Computed values

| Crystal | Symmetry | Method | Excess enthalpy over a mechanical mixture of Pmm2 Cu3Ag3Sn2 and Pmm2 Ag3Pd3Sn2 [meV/atom] |
|---|---|---|---|
| monoclinic Cu2Ag3PdSn2 | Pm, no. 6 | SevenNet-0 (machine-learned potential) | -14.20 |